Simulation summary

When an intermediate of the gas-phase ligand exchange Al(N(CH3)2)3 + Al(CH3)3 → Al(N(CH3)2)2(CH3) + Al(N(CH3)2)(CH3)2 (singlet, with both the old and the new bonds) is calculated with ωB97X-D3(BJ), the entropy at 298 K and 1 bar relative to the separated reactants is -199.0 J/(mol K) and the total Hirshfeld charge on the first reactant's atoms is 0.01 e.
When the product complex of the gas-phase reaction CoCp2 + Si(OH)4 → Co(OSi(OH)3)Cp + CpH (doublet; second reactant: a molecular model of a silanol, in a model with no Si-H; surface modeled: silica) is calculated with ωB97X-D3(BJ), the entropy at 298 K and 1 bar relative to the separated reactants is -169.7 J/(mol K), the total Hirshfeld charge on the first reactant's atoms is 0.32 e and the net spin population on the first reactant's atoms is 0.96.
When the reactant complex of the gas-phase insertion Pt(CH3)3Cp + SiH2 → Pt(SiH2CH3)(CH3)2Cp (singlet) is calculated with ωB97X-D3(BJ), the entropy at 298 K and 1 bar relative to the separated reactants is -186.3 J/(mol K) and the total Hirshfeld charge on the first reactant's atoms is 0.22 e.
When the reactant complex (RC) of the silylation RhCl(PF3)2(g) + SiH2Cl2(g) → Rh(SiHCl2)(PF3)2(g) + HCl(g) (singlet) is calculated with ωB97X-D3(BJ), the entropy at 298 K and 1 bar relative to the separated reactants is -174.6 J/(mol K), the Rh-H distance (additional bond between the two reactants) is 1.63 Å, the Rh-H Mayer bond order (additional bond between the two reactants) is 0.59 and the total Hirshfeld charge on the first reactant's atoms is 0.09 e.
When the product complex of the gas-phase silylation Mo(CH2CHCH2)Cp(CO)2 + SiH4 → Mo(SiH3)Cp(CO)2 + CH3CHCH2 (singlet) is calculated with ωB97X-D3(BJ), the entropy at 298 K and 1 bar relative to the separated reactants is -148.0 J/(mol K), the C-Si distance (shorter additional bond between the two reactants) is 2.51 Å, the C-Si Mayer bond order (shorter additional bond between the two reactants) is 0.19, the C-Si distance (longer additional bond between the two reactants) is 2.72 Å, the C-Si Mayer bond order (longer additional bond between the two reactants) is 0.16 and the total Hirshfeld charge on the first reactant's atoms is 0.10 e.
When the product complex for the gas-phase ligand-exchange reaction MoCl4 + AlI3 → MoCl3I + AlClI2 (triplet) is calculated with ωB97X-D3(BJ), the entropy at 298 K and 1 bar relative to the separated reactants is -168.6 J/(mol K), the Cl-Al distance (additional bond between the two reactants) is 2.29 Å, the Cl-Al Mayer bond order (additional bond between the two reactants) is 0.61, the total Hirshfeld charge on the first reactant's atoms is 0.04 e and the net spin population on the first reactant's atoms is 1.91.
We ran ωB97X-D3(BJ) on the pre-reactive complex for gas-phase ligand exchange between GeCl4 and Al(C2H5)3 to form GeCl3CH2CH3 and Al(C2H5)2Cl (singlet) and found that its entropy at 298 K and 1 bar relative to the separated reactants is -164.3 J/(mol K) and its total Hirshfeld charge on the first reactant's atoms is 0.25 e.
When an intermediate of the gas-phase ligand exchange BCl3 + AlI3 → BCl2I + AlClI2 (singlet, with both the old and the new bonds) is calculated with ωB97X-D3(BJ), the entropy at 298 K and 1 bar relative to the separated reactants is -157.3 J/(mol K) and the total Hirshfeld charge on the first reactant's atoms is -0.08 e.
We ran ωB97X-D3(BJ) on the pre-reactive complex for gas-phase ligand exchange between AlH(CH3)2 and BH3 to form AlH2(CH3) and BH2CH3 (singlet) and found that its entropy at 298 K and 1 bar relative to the separated reactants is -151.9 J/(mol K), its Al-B distance (additional bond between the two reactants) is 2.18 Å, its Al-B Mayer bond order (additional bond between the two reactants) is 0.35, its H-B distance (additional bond between the two reactants) is 1.28 Å, its H-B Mayer bond order (additional bond between the two reactants) is 0.55 and its total Hirshfeld charge on the first reactant's atoms is 0.21 e.
When the reactant complex of the gas-phase oxidative addition Ir(MeCp) + NH3 → IrH(MeCp)(NH2) (triplet) is calculated with ωB97X-D3(BJ), the entropy at 298 K and 1 bar relative to the separated reactants is -139.6 J/(mol K), the total Hirshfeld charge on the first reactant's atoms is -0.27 e and the net spin population on the first reactant's atoms is 1.92.
We ran ωB97X-D3(BJ) on the entrance-channel complex of the gas-phase SiH3N(CH3)2 + HCl → SiH2ClN(CH3)2 + H2 protolysis (singlet) and found that its entropy at 298 K and 1 bar relative to the separated reactants is -130.8 J/(mol K), its N-H distance (additional bond between the two reactants) is 1.64 Å, its N-H Mayer bond order (additional bond between the two reactants) is 0.13 and its total Hirshfeld charge on the first reactant's atoms is 0.16 e.
When the pre-reactive complex for WCl5 + Si(OH)(OSiH3)3 → W(OSi(OSiH3)3)Cl4 + HCl (gas phase) (doublet; second reactant: a molecular model of a lone silanol; surface modeled: silica) is calculated with ωB97X-D3(BJ), the entropy at 298 K and 1 bar relative to the separated reactants is -205.4 J/(mol K), the total Hirshfeld charge on the first reactant's atoms is -0.10 e and the net spin population on the first reactant's atoms is 0.98.
When the reactant complex (RC) for gas-phase formation of MoH(OSi(OH)(OSiH3)2)(CO)5 from Mo(CO)5 and Si(OH)2(OSiH3)2 (singlet; second reactant: a molecular model of a geminal silanol; surface modeled: silica) is calculated with ωB97X-D3(BJ), the entropy at 298 K and 1 bar relative to the separated reactants is -195.5 J/(mol K) and the total Hirshfeld charge on the first reactant's atoms is -0.11 e.
We ran ωB97X-D3(BJ) on the product complex of the gas-phase reaction Si(CH3)3(N(CH3)2) + B(OH)(OSiH3)2 → Si(CH3)3(OB(OSiH3)2) + HN(CH3)2 (singlet; second reactant: a molecular model of boron's hydroxyl; surface modeled: silica) and found that its entropy at 298 K and 1 bar relative to the separated reactants is -210.3 J/(mol K), its N-B distance (additional bond between the two reactants) is 1.68 Å, its N-B Mayer bond order (additional bond between the two reactants) is 0.73 and its total Hirshfeld charge on the first reactant's atoms is 0.42 e.
When the reactant complex of the gas-phase ligand exchange MoF6 + Al(CH3)2Cl → MoClF5 + Al(CH3)2F (singlet) is calculated with ωB97X-D3(BJ), the entropy at 298 K and 1 bar relative to the separated reactants is -138.0 J/(mol K) and the total Hirshfeld charge on the first reactant's atoms is 0.21 e.
We ran ωB97X-D3(BJ) on the reactant complex of the gas-phase protolysis TaI5 + N2H4 → Ta(NH2NH)I4 + HI (singlet) and found that its entropy at 298 K and 1 bar relative to the separated reactants is -182.5 J/(mol K) and its total Hirshfeld charge on the first reactant's atoms is -0.45 e.